The reaction NMe2* → MeN=CH2* + H* (ligand's decomposition on a metal; following HNMe2 → NMe2* + H) on uncovered Cu(111) surface (periodic surface cell, 0.88 nm²) was studied in r2SCAN+rVV10, where its transition-state interatomic distance of the C–H bond broken in the reaction equals 1.54 Å and its lower limit of the transition-state imaginary frequency equals 981 1/cm.